{"formula": "Ge (germanium)", "sg": "Fd-3m, no. 227", "case": "Mn substituting for Ge at the 30° Shockley partial, Burgers vector 1/6⟨112⟩, line along ⟨110⟩, glide plane (111), core structure: glide set, with its core atoms paired along the line, one defect per 16.1 Å of line", "xc": "DFT (r2SCAN)", "dNN(Mn), bulk, q = -2 [Å]": 2.44, "Löwdin partial charge of Mn in the bulk for the -2 charge state [e]": 1.01, "m_Hirshfeld(Mn) in the bulk, q = -2 [μB]": 4.19}
{"formula": "TaSi₂ (tantalum disilicide)", "sg": "P6₂22, no. 180", "case": "interstitial Be diffusion", "xc": "RPBE on r2SCAN geometries", "remark": "not checked against measurements", "energy barrier for migration parallel to [100] [eV]": 1.64, "3D migration barrier [eV]": 2.08, "dissolution energy of Be at the rate-limiting saddle point (reference: bulk beryllium) [eV]": 3.36}